Computed values

Calculations on an O atom (bonded to 1 In, 1 Ga and 1 Zn; 2.89 Å from the defect) at interstitial H (charge +1; as a hydroxyl; nearest metals Ga at 2.3 Å, Ga at 2.4 Å, Zn at 2.6 Å, Zn at 2.6 Å and Ga at 2.9 Å) in amorphous InGaZnO4 with r²SCAN (remark: such values missed their lab check; a learned potential made the glass) yield a quadrupole coupling C_Q of ¹⁷O of 4.74 MHz and a field-gradient asymmetry η of 0.86.

With r²SCAN, we obtain for an O atom (bonded to 2 Ga and 2 Zn; 3.79 Å from the defect) at an O vacancy (charge +2; the missing O was bonded to 2 In and 2 Zn; nearest metals Zn at 2.2 Å, Zn at 2.4 Å, In at 2.5 Å, In at 2.7 Å and Ga at 2.9 Å) in a-InGaZnO (In:Ga:Zn = 2:1:1) (remark: such values missed their lab check; a learned potential made the glass; includes a lasting rearrangement of the glass) a quadrupole coupling C_Q of ¹⁷O of 2.74 MHz and a field-gradient asymmetry η of 0.76.

Calculations on an O atom (bonded to 3 In and 1 Ga; to 2 In and 1 Ga without the defect; 2.49 Å from the defect) at interstitial H (charge -1; as H on metal; nearest metals Zn at 1.8 Å, In at 2.0 Å, In at 2.1 Å, Zn at 3.2 Å and In at 3.3 Å) in a-InGaZnO (In:Ga:Zn = 10:1:1) with LAK on r2SCAN geometries (remark: such values missed their lab check; a learned potential made the glass; usually not the lowest form at this charge) yield a quadrupole coupling C_Q of ¹⁷O of 2.02 MHz.

Calculations on an O atom (bonded to 1 In, 1 Ga and 2 Zn; 3.58 Å from the defect) at interstitial H (charge +1; as a hydroxyl; nearest metals Zn at 2.3 Å, Zn at 2.5 Å, Zn at 2.5 Å, In at 2.6 Å and In at 2.7 Å) in a-InGaZnO (In:Ga:Zn = 3:1:2) with LAK on r2SCAN geometries (remark: such values missed their lab check; a learned potential made the glass) yield a quadrupole coupling C_Q of ¹⁷O of -3.01 MHz.